Compound	Case	Functional	Remark	Result
(Y, Ta) co-doped monoclinic ZrO2 (P21/c) with 6.25% Y and 6.25% Ta on the cation sites	0 GPa, Zr28Y2Ta2O64 quasirandom supercell, single configuration	DFT (LDA)	not checked against measurements	short lattice constant of the pseudocubic cell 5.091 Å; middle pseudocubic lattice parameter 5.188 Å; longest pseudocubic axis 5.241 Å
pre-reaction adduct MoOF4·SiH3OH that goes on to form Mo(OSiH3)(OH)F4 in the gas phase	singlet; second reactant: a molecular model of a lone silanol, in its smallest model; surface modeled: silica	r2SCAN-D4//ωB97X-D3(BJ)	not checked against measurements	relative enthalpy ΔH at 298 K (isolated reactants taken as zero) -62.0 kJ/mol